Calculated properties

Fe7Ru (Im-3m) | DFT (LDA) | heat of formation: 0.09 eV/atom
RuCo (Cmmm) | DFT-PBEsol | heat of formation: 0.42 eV/atom
Pb2CuMgO4 (P4/mmm) | MACE-MPA-0 (machine-learned potential) | heat of formation: -1.08 eV/atom
Hf2CN (Fd-3m) | PET-OMat-S (machine-learned potential) | heat of formation: -1.47 eV/atom
ZnSO4 (F-43m) | r²SCAN+rVV10 | heat of formation: -1.49 eV/atom; vs observed: ZnSO4 (Pnma): formation enthalpy -978.55 kJ/mol (298 K)
Mg3Zn4O7 (R3m), R3m configuration, 14% heteroatomic pairs | PBE+D3 | heat of formation: -1.92 eV/atom
V2Mo4TlO17 (P-3m1) | PBE+U | heat of formation: -2.04 eV/atom
La2RhZn (P4/mmm) | DFT-PBE | heat of formation: -0.48 eV/atom
Pb2SbCl (P3m1) | DFT-PBEsol | heat of formation: -0.38 eV/atom
Sn6S3SeTe2 (C2/m) | PET-MAD-S 1.6 (machine-learned potential) | heat of formation: -0.35 eV/atom
Na2NbSbO6 (R-3), R-3 configuration, 100% heteroatomic pairs | MACE-MPA-0 (machine-learned potential) | heat of formation: -2.15 eV/atom
Hf2TiC3 (P-3m1) | LAK (remark: doubtful: it includes the strain energy of another functional's geometry) | heat of formation: -1.00 eV/atom
MgGeAs2 (magnesium germanium diarsenide) (P3m1) | DFT (LDA) | heat of formation: -0.11 eV/atom
In4AlAs5 (R3m) | vdW-DF-C09 (remark: doubtful: it includes the strain energy of another functional's geometry) | heat of formation: -0.22 eV/atom
CdMn5Te6 (C2/m) | LAK (remark: doubtful: it includes the strain energy of another functional's geometry) | heat of formation: -0.29 eV/atom
FeB-type HfSi (Pnma) | DFT-PBEsol | heat of formation: -0.90 eV/atom; vs observed: formation enthalpy -34 kcal/mol (298 K, listed as formation energy)
HgZnSe2 (P63mc) | DFT-PBEsol | heat of formation: -0.40 eV/atom
ZrHfSi2 (Pmc2_1) | LAK (remark: doubtful: it includes the strain energy of another functional's geometry) | heat of formation: -0.84 eV/atom
Sn3SiO8 (Cmmm) | DFT-PBEsol | heat of formation: -1.94 eV/atom
CoNi3Si2 (Pmc2_1) | DFT-PBEsol | heat of formation: -0.60 eV/atom
ZrSiC2 (P3m1) | DFT-r2SCAN (remark: doubtful: it includes the strain energy of another functional's geometry) | heat of formation: -0.17 eV/atom
PbTi2SnO6 (P4/mmm) | DFT-PBEsol (remark: doubtful: it includes the strain energy of another functional's geometry) | heat of formation: -2.52 eV/atom
MgGd3Ni14 (R3m) | PBE+U | heat of formation: -0.32 eV/atom
TaVO5 (Pmn2_1) | DFT-PBE | heat of formation: -2.55 eV/atom
In4BN3As2 (R3m) | PET-MAD-S 1.6 (machine-learned potential) | heat of formation: 0.26 eV/atom
BaCaFe2O6 (P4/mmm) | DFT-PBE | heat of formation: -1.92 eV/atom
Li3SbO3 (I-43m) | SevenNet-l3i5 (machine-learned potential) | heat of formation: -1.76 eV/atom
WTiS3Te (P3m1) | PBE+D3(BJ) | heat of formation: -0.89 eV/atom
InLiO (P4/mmm) | DFT-PBEsol | heat of formation: -1.18 eV/atom
GaInAl2N4 (P4/mmm) | PET-MAD-S 1.6 (machine-learned potential) | heat of formation: -0.61 eV/atom
gamma'-molybdenum monocarbide | DFT-PBEsol | heat of formation: -0.12 eV/atom; vs observed: MoC (phase not stated): formation enthalpy -2 kcal/mol (298 K)
Co2Si (dicobalt silicide) (Fm-3m) | DFT (LDA) | heat of formation: -0.29 eV/atom; vs observed: Co2Si (Pnma): formation enthalpy -115 kJ/mol (298 K)